Simulation summary

| compound | space group | case | method | remark | result |
|---|---|---|---|---|---|
| Ta₃Nb₄ | I4/mmm, #139 | ε_biax = -0.75% in the (110) plane | HSE06 | - | DOS within ~0.2 eV of E_F 1.136 states/eV per atom; strain energy E_s 1.212 meV/atom; average in-plane stress (tensile positive) -1.613 GPa |
| HfCo₂Au | P4/mmm, #123 | - | r2SCAN+rVV10 | - | DOS within ~0.2 eV of E_F 0.298 states/eV per atom; average Fermi velocity 3.540 10⁵ m/s; spin polarization near E_F -68.67 %; maximum spin magnetic moment on a single atom 0.755 μ_B |
| Ta₅Cu | P4/mmm, #123 | - | BEEF-vdW | - | DOS within ~0.2 eV of E_F 1.105 states/eV per atom |
| CaAlNi₄ | F4̄3m, #216 | - | LDA | - | DOS within ~0.2 eV of E_F 0.740 states/eV per atom |
| Hf2CN | Pnnm | - | WC | - | DOS within ~0.2 eV of E_F 0.322 states/eV per atom |
| Ir₂C | Pnnm, #58 | - | HISS | - | DOS within ~0.2 eV of E_F 0.346 states/eV per atom |
| LuGa₂Ge₂ | I4/mmm, #139 | same cell size and shape as LaGa₂Ge₂ | r2SCAN+D3(BJ)-ATM | - | DOS within ~0.2 eV of E_F 0.353 states/eV per atom |
| Fe₃Ag₃O₄ | R3̄m, #166 | - | HSE06 | not the ground state | DOS within ~0.2 eV of E_F 0.157 states/eV per atom; spin polarization near E_F -100 %; maximum spin magnetic moment on a single atom 3.213 μ_B |
| YCo₂Si₂ | I4/mmm, #139 | - | PBEsol+SOC | - | DOS within ~0.2 eV of E_F 0.590 states/eV per atom |
| yttrium hypocarbide electride | - | (0001) in-plane biaxial strain of +1.6%, no out-of-plane cell relaxation | BEEF-vdW | - | DOS within ~0.2 eV of E_F 0.937 states/eV per atom; average Fermi velocity 1.971 10⁵ m/s; strain energy E_s 6.806 meV/atom; average in-plane stress (tensile positive) 2.906 GPa |
| YNiCuSi2 | I-4m2 | - | r2SCAN | - | DOS within ~0.2 eV of E_F 0.366 states/eV per atom; direction-averaged Drude plasma frequency 5.510 eV; intraband plasma energy for polarisation parallel to the basal plane 4.968 eV; unscreened plasma frequency along c 6.458 eV; direction-averaged ρλ 11.57 10⁻¹⁶ Ω m²; basal-plane resistivity scaling figure of merit (ρ_0λ) 14.21 10⁻¹⁶ Ω m² |
| BaIrGe3 | I4mm | - | PBEsol | - | DOS within ~0.2 eV of E_F 0.360 states/eV per atom; direction-averaged Drude plasma frequency 3.902 eV; intraband plasma energy for polarisation parallel to the basal plane 3.611 eV; unscreened plasma frequency along c 4.427 eV; direction-averaged ρλ 20.50 10⁻¹⁶ Ω m²; basal-plane resistivity scaling figure of merit (ρ_0λ) 24.66 10⁻¹⁶ Ω m² |
| PdAl | P213 | - | HSE12s+SOC | - | DOS within ~0.2 eV of E_F 0.212 states/eV per atom |
| alpha′-Ag₃In | - | -1% strain applied along the [111] axis | WC | - | DOS within ~0.2 eV of E_F 0.297 states/eV per atom; average Fermi velocity 12.22 10⁵ m/s |
| Sc2TiS4 | Cmmm | on the lattice of Sc2HfS4 | HSE12s | - | DOS within ~0.2 eV of E_F 0.238 states/eV per atom; spin polarization near E_F 6.85 %; maximum spin magnetic moment on a single atom 0.902 μ_B |
| SrAuSn | P4/nmm, #129 | - | LDA | - | DOS within ~0.2 eV of E_F 0.590 states/eV per atom |